Simulation summary

crystal  symmetry  case  method  remark  result
wurtzite gallium nitride  P63mc, hexagonal  Cd-for-Ga substitution complexed with F at an interstitial site, ground-state structure at each charge state q  HSE06  the spin is unsure; not checked against measurements  Ω_rel at q = 0 19.3 Å^3; strain derivative of the formation energy in charge state 0 under tensile biaxial strain in the (001) plane -255 meV/%; strain derivative of the defect formation energy for uniaxial stress along [100] (tensile strain positive), charge state 0, minimum over defect orientations -92 meV/%; strain derivative of the defect formation energy for uniaxial stress along [100] (tensile strain positive), charge state 0, maximum over defect orientations -76 meV/%
amorphous oxide with a metal composition of In:Ga:Zn = 2:1:2  -  In atom (bonded to 4 O; 3.82 Å from the defect) at an O vacancy (charge 0; the missing O was bonded to 1 In, 1 Ga and 1 Zn; nearest metals Ga at 1.7 Å, Zn at 1.8 Å, Zn at 2.6 Å, In at 2.9 Å and Ga at 3.7 Å)  r²SCAN  such values missed their lab check, which had only other elements; a learned potential made the glass  C_Q(¹¹⁵In) 210 MHz; quadrupolar asymmetry parameter η_Q 0.52
2H-WSe2  P63/mmc  Re on W's site next to interstitial H, 2H polytype, at the measured lattice, charge +1, C2v symmetry, atom: the defect's H, with 2 W and 1 Re as neighbours  r²SCAN  -  highest local vibrational mode (LVM) frequency with only this atom allowed to move 1427 1/cm; ν̃_E (intermediate-stiffness axis, all other atoms fixed) 1133 1/cm; lowest principal Einstein frequency of the atom with the rest of the lattice held fixed 845 1/cm
bromellite (beryllium oxide)  -  As-for-O substitution, charge state q = 0, spin S = 1/2, defect density 1×10²⁰ cm⁻³  r²SCAN + T-matrix and Boltzmann transport  this method missed its lab check; leaves out scattering by the defect's spin or reorientation  average rate of phonon scattering by defects at 3 THz 22 ns⁻¹; average rate of phonon scattering by defects at 4 THz 220 ns⁻¹; average rate of phonon scattering by defects at 6 THz 330 ns⁻¹; average rate of phonon scattering by defects at 8 THz 210 ns⁻¹; average rate of phonon scattering by defects at 12 THz 160 ns⁻¹; average rate of phonon scattering by defects at 16 THz 190 ns⁻¹
fluorinated monoclinic HfO2(-111), with 18.3 F per nm², after adding 6.1 HF per nm²  -  one impact of a neutral 50 eV Ar atom, normal incidence, impact line 1.12 Å from a H atom 2.2 Å below the top and 0.58 Å from an O atom 2.9 Å below the top, slab at 0 K, at peak force on the projectile  r²SCAN+rVV10 on r²SCAN geometries  not checked against measurements; one trajectory, not a mean  potential energy with respect to the substrate at rest and the projectile at infinite separation 16.06 eV
α-aluminum oxide  R-3c, rhombohedral  Ni at an interstitial site, charge +3, spin 1/2, about Ci symmetry, nucleus: O with 4 Al at 1.84 to 1.99 Å, 4.63 Å from the atom with the most spin, mean of 2 alike  HSE06  -  ¹⁷O principal hyperfine coupling constant (smallest in magnitude) -0.85 MHz; intermediate-magnitude principal value of the ¹⁷O hyperfine tensor -0.86 MHz; largest-magnitude principal value of the ¹⁷O hyperfine tensor -2.96 MHz; core-polarization contribution to the ¹⁷O isotropic hyperfine coupling constant 0.45 MHz
amorphous InGaZnO4 with 6.9 OH per nm²  -  band of the bend of OH bonded to Ga and In (the higher in wavenumber of 2 such; one mode per cell) at the reacting site after the step O-ZrCl3* + H2O → O-ZrCl2(OH)* + HCl (earlier: ZrCl4 binds at O-H and loses Cl as HCl), 1.2 nm² cell  rev-vdW-DF2  such values missed their lab check in r2SCAN+rVV10; one small patch, and a learned potential made the glass; other bonds also changed, which the equation doesn't show; the product may have lower forms  wave number (harmonic) 1090 1/cm
cubic cerium dioxide  -  Ar at an interstitial site  r²SCAN  this charge state isn't settled  d_min(Ar–O), q = -1 2.51 Å
w-aluminum nitride  -  Ir-for-Al substitution, charge 0, spin 1, about C3v symmetry, nucleus: N with 3 Al at 1.85 to 1.88 Å and 1 Ir at 2.07 Å, 2.07 Å from the atom with the most spin, mean of 3 alike  r²SCAN on HSE06 geometries  in a test radical the isotropic part was over 25% off the all-electron value  ¹⁴N Fermi contact hyperfine constant 8.96 MHz; dipolar hyperfine coupling T of ¹⁴N (A∥ = A_iso + 2T) -2.35 MHz
sinoite (disilicon dinitride oxide)  -  F-for-O substitution complexed with a N antisite on the O site, ground-state structure at each charge state q  HSE06  the supercell may bias an open shell's anisotropy; not checked against measurements  lowest diagonal component of the elastic dipole tensor in its principal axes, for charge state +1 and a Fermi level at the valence band edge (positive if it swells the crystal) -0.4 eV; middle principal elastic dipole moment at charge +1, Fermi level at VBM (sign convention: positive expands the crystal) 1.0 eV; largest principal elastic dipole component, q = +1, Fermi level referenced to and set at the VBM (positive sign for lattice dilation) 4.5 eV
amorphous form of Ga2O3  -  Ga atom (bonded to 5 O; 3.26 Å from the defect) at interstitial H (charge -1; as a hydroxyl; nearest metals Ga at 2.4 Å, Ga at 2.5 Å, Ga at 2.7 Å, Ga at 3.3 Å and Ga at 3.3 Å)  LAK on r²SCAN geometries  such values missed their lab check; a learned potential made the glass; metals trap two of the electrons; includes a lasting rearrangement of the glass  quadrupole interaction constant C_Q of the ⁷¹Ga nucleus 11.2 MHz
Co(tmeda)Cl2 adsorbed on Si-terminated CoSi2(111) precovered with 8.1 H per nm²  -  1.49 nm² cell, tmeda: tetramethylethylenediamine  rev-vdW-DF2  an adsorbed state may be short-lived; it may split as it lands; the layer has a lower arrangement that the search missed  net Bader charge of the adsorbate -0.76 e; change in work function due to adsorption -0.76 eV; top harmonic vibrational frequency of the adsorbed species 3059 1/cm
diamond-cubic germanium  -  monovacancy complexed with O at an interstitial site, total spin moment of 1 μB in the -1 charge state and 0 μB in the -2 charge state  HSE06  such values missed their lab check  E_rel (q = -1, from the q = -2 geometry) 0.14 eV; Huang-Rhys parameter for charge state -1, from the relaxed geometry of charge state -2 11; effective mode energy in charge state -1, one-dimensional -1/-2 configuration coordinate 12 meV; E_rel (q = -2, from the q = -1 geometry) 0.13 eV; Huang-Rhys parameter for charge state -2, from the relaxed geometry of charge state -1 11; effective mode energy in charge state -2, one-dimensional -1/-2 configuration coordinate 12 meV
step CH3CH2OH* → CH3CH2O* + H* on hfac-precovered Rh(111) (1.3 hfac/nm²)  -  1.57 nm² cell, hfac: hexafluoroacetylacetonate  RPBE//rev-vdW-DF2  the clean surface's cell may differ in width  transition-state destabilization relative to the clean surface, both energies referenced to the gas (positive = less stable) 0.07 eV
attack of H2O2 on the oxidized molybdenum nitride surface model MoO2(OH)-NHMoO2OH in water that cleaves Mo–N and leaves O–O intact  -  extra explicit waters: 3, etchant: 1 M, path: new group binds to the metal first  r²SCAN-D4/SMD//B3LYP-D4  this method missed its lab check; includes the metal's uptake of water; the metal may hold too few waters; forms with a further bridge, which can be much lower, were left out  ΔG_PC relative to isolated reactants (T = 25 °C) -113.7 kJ/mol
diamond cubic Si  Fd-3m  C on Si's site next to interstitial Co, net spin 2 μB at charge +1 and 1 μB at charge 0  HISS  the pair isn't bound at some charges; such barriers missed their lab check, and real ones can be far lower  classical barrier to electron trapping by the defect in charge state +1, from configuration-coordinate curves 0.01 eV; Marcus barrier for conduction-band electron capture by the +1 charge state 0.01 eV; Marcus activation energy for hole capture by the defect in charge state 0 0.21 eV